At the RPBE//rev-vdW-DF2 level, the surface reaction RuOF4(ads) + AlH2(ads) → RuOF3(ads) + AlH2F(ads) on Ru(0001) (remark: this method puts whole depositions too far uphill) shows a ΔE_rxn (species adsorbed separately) of -2.53 eV.
According to rev-vdW-DF2//r2SCAN+rVV10, the reaction GeH4(g) → GeH3* + H* (dissociative adsorption; GeH3 goes to the Al rest atom and H to the Al adatom) at an adatom and the nearest rest atom (bare Al and bare Al) on clean AlN(0001)-(2×2) with Al adatoms (surface cell area 1.00 nm²) (remark: not checked against measurements; one fragment hasn't reached its own site; other bonds change too; the product isn't quite the equation's) has a reaction energy relative to the separated reactants of -1.57 eV.
According to r2SCAN+rVV10, the etch step *PtF + *F → PtF2(g) (the Pt is an adatom, and takes F from the terrace) on Pt(111) with 3.7 F/nm² on the terrace (surface unit cell of 1.07 nm²) (remark: not checked against measurements; its electronic state is in doubt; the product is barely a minimum) has a reaction energy to the adsorbed products, before desorption of 0.29 eV.
According to HSE06-D3(BJ)//r2SCAN+rVV10, the reaction 2 Sb (top layer) → Sb2(g) + a dimer vacancy (desorption of a group V dimer) at the two atoms of one dimer (bare Sb and bare Sb) on clean Si(001)-(2×1) surface, εxx = εyy = +3.0% (surface cell area 2.51 nm²) (remark: not checked against measurements) has an overall reaction energy, products separated of 6.39 eV.
At the RPBE//rev-vdW-DF2 level, the reaction Mo(NH3)F* → Mo(NH2)F* + H* on Mo/N-terminated β-Mo2N(001) (remark: this method puts whole depositions too far uphill) shows a ΔE_rxn (species adsorbed separately) of -0.90 eV.
At the HSE06-D3(BJ)//r2SCAN+rVV10 level, the reaction Mo(CO)6 → Mo(CO)5* + CO at a full inhibitor layer of iodoethane (bound by EtI + H* → C2H5* + HI; 4.5 per nm²) on a-Al2O3 with an OH site density of 7.2 sites/nm² (1.11 nm² surface unit cell) (remark: not checked against measurements; one patch of a glass that a learned potential made; the slab has a lower form) shows a reaction energy with the products still adsorbed, referenced to the separated reactants of 1.46 eV and a net reaction energy with reactants and products at infinite separation of 1.47 eV.
According to r2SCAN+rVV10, the reaction O-H* + SnCl4 → O-SnCl3* + HCl on SiO2 (amorphous, dried, strained exposed Si, 1.4 free OH/nm²) (1.45 nm² surface unit cell) (remark: not checked against measurements; one patch of a glass that a learned potential made; the slab has a lower form) has a reaction energy with the products still adsorbed, referenced to the separated reactants of -0.13 eV, a net reaction energy with reactants and products at infinite separation of 0.16 eV and a desorption energy of the gaseous by-product of 0.29 eV.
At the optB88-vdW//rev-vdW-DF2 level, Mo((CH3)3CN)* → Mo* + (CH3)3CN* on Mo(110) (remark: this method puts whole depositions too far uphill; a bond is so stretched that an adsorbate may be little more than its pieces; a ligand is bound by another atom than usual) shows a ΔE_rxn (species adsorbed separately) of -0.13 eV.
At the optB88-vdW//rev-vdW-DF2 level, the elementary step CCHCHCHC* + * → CHCHCHC* + C* on Ir(111) (remark: not checked against measurements) shows a ΔE_rxn (species adsorbed separately) of 0.71 eV.
According to rev-vdW-DF2, the dissociation of adsorbed AlClF into adsorbed AlCl and F on the Al/Co-terminated CoAl(110) surface (remark: this method puts whole depositions too far uphill) has a ΔE_rxn (species adsorbed separately) of 0.55 eV.
At the optB88-vdW//r2SCAN+rVV10 level, the reaction O-H* + MoO2Br2 → O-MoOBr2(OH)* on a-Ta2O5 with an OH site density of 4.7 sites/nm² (1.27 nm² surface unit cell) (remark: not checked against measurements; one patch of a glass that a learned potential made; other bonds change too; the slab has a lower form) shows an E(adsorbed products) − E(separated reactants), with the surface annealed of -1.50 eV.
According to optB88-vdW//rev-vdW-DF2, the reaction SiHOC(CH3)(CHC(CH3)(O))* → SiOC(CH3)(CHC(CH3)(O))* + H* on Co/Si-terminated CoSi(100) (remark: not checked against measurements) has a ΔE_rxn (species adsorbed separately) of 0.26 eV.
According to rev-vdW-DF2, the reaction AlH(CH3)2* + RuCl2(CO)3* → AlH(CH3)2Cl* + RuCl(CO)3* on Al-terminated RuAl(100) (remark: this method puts whole depositions too far uphill) has a ΔE_rxn (species adsorbed separately) of -0.78 eV.
According to RPBE//rev-vdW-DF2, the reaction Ti(N(CH3)2)(Cp)* → Ti(Cp)* + N(CH3)2* on Al-terminated γ-TiAl(110) (remark: this method puts whole depositions too far uphill; may include the slab's own magnetism) has a ΔE_rxn (species adsorbed separately) of -0.04 eV.
According to rev-vdW-DF2//r2SCAN+rVV10, the reaction HfCl4 → HfCl3* + Cl* at a full inhibitor layer of 1,2-ethanedithiol (bound by ethanedithiol → C2H4* + 2 S* + H2; 2.0 per nm²), less one molecule per cell, on pristine W(110) (1.48 nm² surface unit cell) (remark: not checked against measurements; the inhibitors move aside, over an unknown barrier) has a reaction energy with the products still adsorbed, referenced to the separated reactants of -1.77 eV.
According to RPBE//rev-vdW-DF2, the ligand-loss step Al(CH3CH(CH2)CH3)Cl_ads → AlCl_ads + CH3CH(CH2)CH3_ads on the Al/Ni-terminated NiAl(110) slab (remark: this method puts whole depositions too far uphill) has a ΔE_rxn (species adsorbed separately) of 0.66 eV.
At the optB88-vdW//rev-vdW-DF2 level, SiBr2Cl_ads → SiBr2_ads + Cl_ads on silicon-terminated tetragonal MoSi2(112) (remark: not checked against measurements) shows a ΔE_rxn (species adsorbed separately) of -0.31 eV.
At the rev-vdW-DF2//r2SCAN+rVV10 level, the reaction SiH2* → SiH* + H* (decomposition of an adsorbed fragment; the group's H moves to a surface Si atom that is bonded to its site) bridging neighbouring atoms of two dimers in one row (Si and Si) on otherwise bare Si(001)-2×1 with one C atom in the nearest like top site that isn't bonded to the site (surface cell area 2.36 nm²) (remark: not checked against measurements; a state with two lone dangling bonds may have a lower, spin-polarized form) shows an E_rxn of -0.13 eV.
According to ωB97M-V//r2SCAN+rVV10, the reaction [C2H3O2]* + Ru(chd)(CO)3 → [C2H3O2]Ru(chd)(CO)2* + CO (Ru(chd)(CO)3 = tricarbonyl(1,3-cyclohexadiene)ruthenium) at a full inhibitor layer of acetic acid (bound by AcOH + NH2* → C2H3O2* + NH3; 4.3 per nm²), less one molecule per cell, on amorphous Si3N4 with 4.3×10¹⁴ cm⁻² NH2 and 4.3×10¹⁴ cm⁻² NH (1.16 nm² surface unit cell) (remark: not checked against measurements; its edge-sharing tetrahedra may be unusually reactive; one patch of a glass that a learned potential made; the slab has a lower form) has a reaction energy with the products still adsorbed, referenced to the separated reactants of 0.43 eV.
At the r2SCAN+rVV10//rev-vdW-DF2 level, the reaction Al(N(CH3)2)2(Cp)* → Al(N(CH3)2)(Cp)* + N(CH3)2* on Al/Ir-terminated IrAl(110) (remark: this method puts whole depositions too far uphill) shows a ΔE_rxn (species adsorbed separately) of 0.06 eV.
At the r2SCAN+rVV10//rev-vdW-DF2 level, the reaction cyclo[C(CH2CH3)(SiH2)CHCHCHCH]* → cyclo[C(CH2CH3)(SiH)CHCHCHCH]* + H* on Ni/Si-terminated NiSi(111) (remark: not checked against measurements; the surface itself rearranges) shows a ΔE_rxn (species adsorbed separately) of -0.80 eV.
At the r2SCAN+rVV10 level, the reaction O-H* + benzaldehyde → O-(benzaldehyde·H)* on amorphous HfO2 with 6.7 OH per nm² (1.19 nm² cell) (remark: not checked against measurements; one patch of a glass that a learned potential made) shows a reaction energy with the products still adsorbed, referenced to the separated reactants of -0.83 eV.
According to optB88-vdW//rev-vdW-DF2, the dissociation of adsorbed Al(CH2CHCH2)Cl into adsorbed Al(CH2CHCH2) and Cl on the Al/Rh-terminated RhAl(110) surface (remark: this method puts whole depositions too far uphill) has a ΔE_rxn (species adsorbed separately) of 0.48 eV.
At the optB88-vdW//rev-vdW-DF2 level, H abstraction from adsorbed SiHOC(CH3)(CHC(CH3)(O)), giving SiOC(CH3)(CHC(CH3)(O))* + H*, on Ni(111) (remark: not checked against measurements) shows a ΔE_rxn (species adsorbed separately) of -0.10 eV.
According to RPBE//rev-vdW-DF2, the reaction Sc(CH3CH(CH2)CH3)Br2* → Sc(CH3C(CH2)CH3)Br2* + H* on Al/Sc-terminated Al3Sc(111) (remark: this method puts whole depositions too far uphill) has a ΔE_rxn (species adsorbed separately) of -0.06 eV.
At the r2SCAN+rVV10 level, the reaction SiH3* → SiH2* + H* (decomposition of an adsorbed fragment; the group's H moves to a surface Si atom that is three or more bonds from its site, and its Si atom bonds to a surface Si atom that is two bonds from its site) at the two atoms of one dimer (Si-SiH3 and Si-H) on otherwise adsorbate-free Si(001)-2×1 at +1.5% in-plane strain (surface cell area 2.44 nm²) (remark: not checked against measurements; a bare dimer is flat rather than buckled in some state; on this stretched face a flat dimer may be lower) shows an E_rxn of -0.73 eV and a reaction energy to the product at the most stable site found of -0.88 eV.
At the RPBE//rev-vdW-DF2 level, Ti(NH)I2* → TiI2* + NH* on N/Ti-terminated TiN(100) (remark: this method puts whole depositions too far uphill) shows a ΔE_rxn (species adsorbed separately) of 1.91 eV.
According to rev-vdW-DF2, Cl loss from SiCl2* to give SiCl* and Cl* on the Si-terminated (111) facet of CoSi2 already carrying 16.1 Si adatoms per nm² (1.12 nm² surface supercell) (remark: not checked against measurements) has a ΔE_rxn (species adsorbed separately) of -0.20 eV.
At the r2SCAN+rVV10//rev-vdW-DF2 level, the conversion of Al(N(CH3)2)2 and Ta(CH3)3Cl2 into Al(N(CH3)2)2Cl and Ta(CH3)3Cl (all adsorbed) on the aluminum-terminated (110) face of Al3Ta (remark: this method puts whole depositions too far uphill; an adsorbed state has a lower form, perhaps behind a barrier) shows a ΔE_rxn (species adsorbed separately) of -2.59 eV.
At the HSE06-D3(BJ)//r2SCAN+rVV10 level, the reaction C3H9OSi* + H2O → C3H10OSi + OH* at a full inhibitor layer of (dimethylamino)trimethylsilane (bound by SiMe3(NMe2) + H* → SiC3H9* + C2H7N; 3.0 per nm²) on hydroxylated (-111) surface of monoclinic ZrO2, with 4.5 bridging OH groups per nm² (1.33 nm² surface unit cell) (remark: r2SCAN+rVV10 missed its lab check on layers' densities and losses) shows a reaction energy with the products still adsorbed, referenced to the separated reactants of 0.00 eV, a net reaction energy with reactants and products at infinite separation of 0.94 eV and a desorption energy of the gaseous by-product of 0.95 eV.
At the r2SCAN+rVV10//rev-vdW-DF2 level, WBr5* + Si* → WBr4* + SiBr* on Si-terminated tetragonal WSi2(112) (remark: this method puts whole depositions too far uphill; the surface itself rearranges) shows a ΔE_rxn (species adsorbed separately) of 0.10 eV.
According to rev-vdW-DF2, CH3N(a) → CH2N(a) + H(a) on the Si-terminated (111) face of NiSi2 (remark: not checked against measurements) has a ΔE_rxn (species adsorbed separately) of 0.00 eV.